Simulation summary

Cu12Ti2O in P-3; DFT (r2SCAN); volumetric mass density 8.33 g cm⁻³; decomposition energy (negative if stable) 63 meV atom⁻¹; cohesion energy 4.27 eV/atom; density of states at the Fermi energy 0.45 per eV per atom
TlKCS3 in Cc; r2SCAN+rVV10; volumetric mass density 4.04 g cm⁻³; decomposition energy (negative if stable) 103 meV atom⁻¹; cohesion energy 3.80 eV/atom
TaSbO4 in Pna2_1; DFT (r2SCAN); volumetric mass density 7.49 g cm⁻³; decomposition energy (negative if stable) -35 meV atom⁻¹; cohesion energy 6.07 eV/atom [observed: density 7.583 g/cm³ (stibiotantalite, synthetic, calculated from X-ray cell)]
HfLuO3Br in P2_1/c; DFT (r2SCAN); volumetric mass density 8.36 g cm⁻³; decomposition energy (negative if stable) 36 meV atom⁻¹; cohesion energy 6.87 eV/atom
La4C in Pm-3m, no spin; DFT (r2SCAN); volumetric mass density 6.12 g cm⁻³; cohesion energy 4.62 eV/atom; density of states at the Fermi energy 1.641 per eV per atom
ZnHoPO in P4/nmm; DFT (r2SCAN); volumetric mass density 7.17 g cm⁻³; decomposition energy (negative if stable) 34 meV atom⁻¹
Be5Co6Cr in Cmmm; DFT (r2SCAN); volumetric mass density 7.02 g cm⁻³; decomposition energy (negative if stable) 15 meV atom⁻¹; cohesion energy 4.38 eV/atom; density of states at the Fermi energy 0.29 per eV per atom
CuTi5Sb3 in P6_3/mcm; DFT (r2SCAN); volumetric mass density 7.05 g cm⁻³; decomposition energy (negative if stable) -33 meV atom⁻¹; cohesion energy 4.43 eV/atom; density of states at the Fermi energy 0.53 per eV per atom